First-principles data

Q: What does PET-MAD-S 1.6 (machine-learned potential) give for the (10-10) surface of Ca2Cu3 in P-3m1, trigonal (10.6-Å-thick slab)?
A: The specific surface energy is 1.11 J m⁻².

Q: What does r2SCAN meta-GGA give for the (11-20) surface of Mg2LaAu4Zn in R-3m, rhombohedral (9.0-Å-thick slab)?
A: The specific surface energy is 0.95 J m⁻².

Q: What does r2SCAN meta-GGA give for the (001) surface of La2In in Pnma, orthorhombic (4.9-Å-thick slab) (remark: doubtful: it includes the strain energy of another functional's geometry)?
A: The specific surface energy is 0.92 J m⁻².

Task: estimate the r2SCAN+SOC result for the (110) surface of La4Sc in I4/mmm, tetragonal (10.2-Å-thick slab).
Answer: specific surface energy 0.81 J m⁻²

Q: What does DFT (PBEsol) give for the (110) surface of Sc5ZrIn4 in P4/mmm, tetragonal (7.0-Å-thick slab)?
A: The specific surface energy is 1.22 J m⁻².

Q: What does optB88-vdW give for the (101) surface of YSc2Pd3 in P4/mmm (9.4 Å film) (remark: doubtful: it includes the strain energy of another functional's geometry)?
A: The specific surface energy is 1.62 J m⁻².

Task: estimate the PET-OMat-S (machine-learned potential) result for the (10-10) surface of CdSn3Se4 in R-3m, rhombohedral (6.0-Å-thick slab).
Answer: specific surface energy 0.24 J m⁻²

Q: What does HSE06 hybrid DFT give for the (100) surface of Pt3Cu4 in I4/mmm, tetragonal (6.8-Å-thick slab) (remark: doubtful: it includes the strain energy of another functional's geometry)?
A: The specific surface energy is 1.68 J m⁻².

Q: What does SevenNet-l3i5 (machine-learned potential) give for the (010) surface of CsNa2F3 in Immm (4.6 Å film)?
A: The specific surface energy is 0.26 J m⁻².

Q: What does PBEsol+D3(BJ) give for the (100) surface of ordered Mg0.75Zn0.25O in P4/nmm, tetragonal (7.5-Å-thick slab) (remark: doubtful: it includes the strain energy of another functional's geometry)?
A: The specific surface energy is 2.89 J m⁻².

Task: estimate the PET-OMat-S (machine-learned potential) result for the (100) surface of GaAl2P2Sb in I-4m2 (10.0 Å film).
Answer: specific surface energy 0.63 J m⁻²

Task: estimate the PBEsol+U result for the (11-20) surface of PdNiF6 in R-3, rhombohedral (4.9-Å-thick slab) (remark: doubtful: it includes the strain energy of another functional's geometry).
Answer: specific surface energy 0.76 J m⁻²